Computed values

According to r2SCAN, HfPdCu (No. 129) has a net spin moment of 0.00 μ_B/atom.
At the r2SCAN level, Ag₁₆Hg₈CrSi₇O₃₂ (No. 1) shows a net spin moment of 0.00 μ_B/atom.
According to r2SCAN, Mg₂VN₃ (No. 36) has a net spin moment of 0.00 μ_B/atom.
According to r2SCAN+rVV10, InTe₂ (No. 63) has a net spin moment of 0.00 μ_B/atom.
At the r2SCAN+rVV10 level, La₅Pt₂O₁₂ (No. 12) (remark: the magnetic order is undecided) shows a net spin moment of 0.05 μ_B/atom.
According to r2SCAN, InHf₄N₃ (No. 194) has a net spin moment of 0.00 μ_B/atom.
At the r2SCAN level, Mg₄CdS₅ (No. 160) shows a net spin moment of 0.00 μ_B/atom.
At the r2SCAN level, FeCo₃ (No. 221) shows a net spin moment of 2.04 μ_B/atom.
According to r2SCAN+rVV10, Cd₂Sn₂SbP₃ (No. 5) has a net spin moment of 0.00 μ_B/atom.
According to r2SCAN+U, Fe8TaO4(PO4)7 (P1) has a net spin moment of 0.00 μ_B/atom.
At the r2SCAN level, Li₂CaSn₄ (No. 139) shows a net spin moment of 0.00 μ_B/atom.
At the HSE06 level, Zn₂SeS (No. 115) shows a net spin moment of 0.00 μ_B/atom.
According to r2SCAN+rVV10, Y₃CoO₆ (No. 36) (remark: the magnetic order is undecided) has a net spin moment of 0.40 μ_B/atom.
According to r2SCAN, TmPd₆Bi (No. 123) (remark: 4f moments left out) has a net spin moment of 0.00 μ_B/atom.
At the r2SCAN+rVV10 level, CaB₂C₆ (No. 42) shows a net spin moment of 0.00 μ_B/atom.
At the r2SCAN+D4 level, Si₂Te₃ (No. 162) shows a net spin moment of 0.00 μ_B/atom.
According to r2SCAN, Ag₂InAlO₄ (No. 10) has a net spin moment of 0.00 μ_B/atom.
At the r2SCAN+rVV10 level, Ag₂PbSe₂S (No. 36) shows a net spin moment of 0.00 μ_B/atom.
At the r2SCAN+rVV10 level, CsInTe (No. 63) shows a net spin moment of 0.00 μ_B/atom.
According to r2SCAN, Y₅In₃ (No. 193) has a net spin moment of 0.00 μ_B/atom.
At the r2SCAN level, LaNbO₃(TeO₃) (No. 2) shows a net spin moment of 0.00 μ_B/atom.
According to r2SCAN, CuTaS₃ (No. 62) has a net spin moment of 0.00 μ_B/atom.
At the r2SCAN+rVV10 level, PmCd₂Sn (No. 123) (remark: 4f moments left out) shows a net spin moment of 0.00 μ_B/atom.
According to LDA, Hf₅N₂ (No. 15) has a net spin moment of 0.00 μ_B/atom.